DFT results

1. HCdOBr in P63mc: DFT-PBEsol enthalpy of formation -1.07 eV atom⁻¹
2. Zn2SeTe in Pmn21: optB88-vdW harmonic mean of the directional hole effective masses 0.186 m_e
3. BaSrCa2N2Cl2 in R3m, 1 + 1 superlattice: DFT-PBE (remark: doubtful) harmonic mean of the directional hole effective masses 3.955 m_e
4. Zn2MgCdSe2S2 in Cmm2, 1 + 1 superlattice: PET-MAD-S 1.6 (machine-learned potential) enthalpy of formation -1.04 eV atom⁻¹
5. Ti2PbBaO6 in Pmc21, 2 + 2 superlattice: DFT-PBEsol volume per atom 12.6 Å³ per atom
6. MoWSe2Te2 in P3m1: DFT (LDA) electron effective mass m* 0.50 m_e
7. PtNiRu2GeSi3 in Pm, 1 + 1 superlattice: DFT-PBE D_calc 9.036 g/cm3, mean nearest-neighbour distance 2.419 Å, unit-cell edge length a 5.671 Å, unit cell dimension b 3.143 Å, c 6.319 Å, β angle of the conventional unit cell 90.77 degrees
8. Cs2CdPbBr6 in P4/mmm, 1 + 1 superlattice: DFT-PBEsol average high-frequency dielectric constant 4.279, long-wavelength refractive index n_∞ averaged over polarisation directions 2.069